According to HSE06, barium strontium manganese oxide (Ba₂SrMn₂O₈) (space group No. 166) (+0.75% biaxial strain in the (0001) plane) has an a of 5.729 Å, a unit-cell edge length c of 20.95 Å, a theoretical density of 5.022 g/cm³, an average nearest-neighbour interatomic distance of 1.876 Å, a shortest center-to-vertex distance in the Ba coordination polyhedron of 2.512 Å and a longest Ba–X distance (X = first-shell neighbor) of 2.936 Å. At the r²SCAN level, PtNi3Si2 (space group P4mm) shows an a of 3.484 Å, a unit-cell edge length c of 5.937 Å, a theoretical density of 9.849 g/cm³ and an average nearest-neighbour interatomic distance of 2.274 Å.